- ordered In0.6Al0.4N [R3m], Sn_In (site 2 of 3), 1 out of 12: MACE-MPA-0 (machine-learned potential) substitutional energy -0.4 eV
- ordered In0.5Ga0.5P [P3m1], Cd_In (site 3 of 3), 1 out of 9: LDA (remark: doubtful: it includes the strain energy of another functional's geometry) substitutional energy 1.0 eV
- CdMnTe2 [P-3m1], (10-10) surface, 11.0 Å film: PBE (remark: not the ground state) surface energy γ 0.3 J m-2
- thortveitite-type Mg2As2O7 [C2/m], (110) surface, 15.3 Å film: PBEsol ionization potential (IP) 7.6 eV
- ordered Ba0.5Sr0.5Hf0.5Zr0.5O3 [F-43m]: r2SCAN ρ 6.825 g/cc, average nearest-neighbor distance 2.244 Å, lattice parameter along the a axis 8.315 Å, mean bond length at the Hf site for 6-fold coordination 2.067 Å, mean bond length at the Zr site for 6-fold coordination 2.091 Å
- SnGe3O4, sheet: r2SCAN (remark: doubtful: the cell and its end members may not have kept one structure) mixing energy relative to isostructural SnO and GeO sheets -0.338 meV atom⁻¹
- OZn, (10-10) surface plane, film 8.5 angstroms in thickness: rigid-ion Morse (force field) surface energy γ 1.2 J m-2
- AlAsGeSe [P4/mmm]: AM05 (remark: doubtful) mean magnitude of the group velocity on the Fermi surface 7.434 10⁵ m/s
- TaMoC2 [P-6m2], neutral Ta vacancy, 36-atom cell: PBEsol DOS within ~0.4 eV of EF 0.457 states/eV per atom
- CHfOZr [R3m], (11-20) surface plane, film 6.5 angstroms in thickness: r2SCAN work function Φ 3.2 eV
- Pb3STe2 [I4/mmm]: PBE (remark: doubtful: the gap is so narrow that the bands may be inverted) me* 0.15 m_0
- AgCo, (11-20)-oriented slab, ~8 Å thick ({110} of the parent cubic lattice), outermost Ag replaced by Ru: PBE work function Φ 4.2 eV